DFT results

We ran HSE06 on r²SCAN geometries on an O atom (bonded to 2 In and 1 Ga; 3.90 Å from the defect) at an O vacancy holding two H (charge +2; as one H on metal and a hydroxyl; the missing O was bonded to 1 In, 1 Ga and 1 Zn; nearest metals Ga at 1.8 Å, In at 2.1 Å, Zn at 2.6 Å, Ga at 3.1 Å and Zn at 3.8 Å) in low-density a-InGaZnO₄ model with ρ = 4.75 g·cm⁻³ (remark: such values missed their lab check; a learned potential made the glass) and found that its C_Q(¹⁷O) is 6.11 MHz.